DFT results

We ran r²SCAN+rVV10 on MnPtSe2S2 in P2/m (remark: not the ground state; doubtful: the cell and its end members may not have kept one structure) and found that its formation energy referenced to the P2/m phases of MnPtSe4 and MnPtS4 is 7.097 meV atom⁻¹.
We ran MACE-MPA-0 (machine-learned potential) on MnPtSeS3 in Pm (remark: not the ground state; doubtful: it includes the strain energy of another functional's geometry) and found that its formation energy referenced to the P2/m phases of MnPtSe4 and MnPtS4 is 2.851 meV atom⁻¹.